DFT results

Compound & Space group & Method & Electron mobility from full matrix elements [cm²/(V s)] \\
\hline
Cu2Al2Te3Se & C2 & full matrix elements in PBEsol, on HSE06's bands & 1200 \\